beta-Ga$_{2}$O$_{3}$ (C2/m), N-N pair (N$_\text{O}$–N$_\text{O}$), lowest-energy structure taken separately for each charge | DD-r2SCAN (remark: the pair may not be bound; its two charges lie on unlike sites or axes; not checked against measurements) | (0/-2) defect level above the top of the valence band: 4.39 eV | pressure coefficient of ε(0/-2) − E$_{V}$: 16 meV/GPa | linear pressure coefficient of E$_{CBM}$ − ε(0/-2): 29 meV/GPa
Al-doped polar orthorhombic Hf$_{0.5}$Zr$_{0.5}$O$_{2}$ (Pca2₁) with Al on 6.25% of cation sites and charge-compensating vacancies on 1.56% of O sites, one Hf$_{15}$Zr$_{15}$Al$_{2}$O$_{63}$ quasi-random supercell as a single-domain (111) film, equibiaxial strain of 0%, Voigt axes set with 1 on the long axis and 3 on the polarization vector counted from the fluorite structure | r2SCAN+rVV10 (remark: not checked against measurements) | piezoelectric charge constant d$_{33}$,f of a clamped film, perpendicular to the film plane: -3.66 pm/V
pre-reaction complex of the gas-phase ligand exchange RhF$_{6}$ + BH$_{3}$ → RhHF$_{5}$ + BH$_{2}$F, S = 3/2 | ωB97X-D3(BJ) | separation of the boron and fluorine atoms between which the reaction forms a bond: 1.40 angstrom | Mayer bond order of the B–F bond formed in the reaction: 0.80
gas-phase reaction TaCl4(StBu) → TaCl4(SH) + Me2C=CH2 | r2SCAN-D4//PBE0-D3(BJ) (remark: not checked against measurements) | reaction enthalpy change, ΔH$_{rxn}$ (298 K): 72.1 kJ mol⁻¹
amorphous InGaZnO4 of low density (4.75 g/cm³), In atom (bonded to 6 O; 2.81 Å from the defect) at interstitial H (charge -1; as a hydroxyl; nearest metals Zn at 2.4 Å, In at 2.7 Å, In at 2.8 Å, Zn at 2.9 Å and In at 2.9 Å) | r2SCAN (remark: not checked against measurements; a learned potential made the glass; metals trap two of the electrons, and in HSE06 such forms are almost never as stable as charge +1; includes a lasting rearrangement of the glass; without the cell's charged background, about 0.2 eV higher per unit of positive charge; with the core hole its sign may differ) | initial-state ΔBE(In 1s) vs. the In mean in the defect-free film: -0.05 eV | In 1s binding energy shift in the initial-state approximation, relative to the same atom without the defect: 0.14 eV
cubic SrTiO3 (Pm-3m), Cl on O's site | DD-RSH-CAM (remark: a further charge may be stable; this method missed its lab check) | q$_{max}$ (stable charge states): 1 e | lower limit of the stable charge states: 0.00 e
O at an interstitial site in amorphous In-Ga-Zn oxide (In:Ga:Zn = 4:1:1 at. ratio), at a site where it rests at charge 0 as a peroxide ion, with O bonded to Ga at 1.89 Å, In at 2.26 Å, and O bonded to Zn at 1.98 Å, In at 2.21 Å, Ga at 2.21 Å | HSE06 (relaxed in HSE06) (remark: a learned potential made the glass; not checked against measurements, and a related check on crystals missed; one site in one model; includes a lasting rearrangement of the glass) | effective U parameter (correlation energy): 0.18 eV
(31-43) twin boundary in Mg-type Zr | r2SCAN (remark: not checked against measurements) | bulk W$_{sep}$ on the GB planes: 3.62 J/m2
gaseous SiCl(OEt), name: chloro(ethoxo)silicon | ωB97M-V without VV10//ωB97X-D3(BJ) | permanent electric dipole moment: 1.76 D
the gas-phase dissociative electron attachment e⁻ + MoCl2(OEt) → MoCl2 + OEt⁻ | B2GP-PLYP-D3(BJ)//ωB97X-D3(BJ) (remark: not checked against measurements) | thermochemical onset at 0 K: 2.40 eV
V_O defect in the interface region of Al$_{2}$O$_{3}$ on Si(001), in amorphous Al$_{2}$O$_{3}$, 6.7 Å from interface 1 (Al$_{2}$O$_{3}$ on the top Si(001) surface), site bonded to 3 Al | HSE06 (remark: one site in one model; includes a wider rearrangement of the stack; not converged with the cell's size; a lower structure may be missing; this method missed its lab check) | (+2/0) charge transition level above the Si VBM: 0.49 eV | E$_{C}$ − E$_{t}$ (+2/0, Si): 0.63 eV | E$_{t}$ − E$_{v}$ (+2/0), a-Al$_{2}$O$_{3}$: 3.21 eV | trap depth below the conduction band of amorphous Al$_{2}$O$_{3}$, +2/0 transition: 2.22 eV
Mn at the Σ5 (310)[001] symmetric tilt boundary in body-centred cubic Mo, 1.27 solute atoms/nm² | PBEsol (remark: the same calculation in r2SCAN missed its lab check) | segregation energy at the most stable site, relative to the most stable site in bulk Mo (negative = bound): -0.32 eV